First-principles data

Crystal; Symmetry; System; Functional; Remark; Result
NbW₃SSe₇; Pm; neutral vacant W site (VW) (site 1 of 3), periodic cell with 24 atoms; HSE06; doubtful: the cell, or its vacuum, may be too small for this result; density of states within about 0.4 eV of the Fermi level 0.060 states/eV per atom
Ta₂SnSe₄ (100); Imm2; 5.1 Å thick film; HSE06; -; density of states within about 0.2 eV of the Fermi level 0.182 states/eV per atom
ZrSnTe₄ (110); Imma; 5.6 Å thick film; HSEsol; -; calculated band gap 0.00 eV
FeSeS; P2₁/c; -; r2SCAN+rVV10; -; hole mass (harmonic mean over directions) 0.813 m_e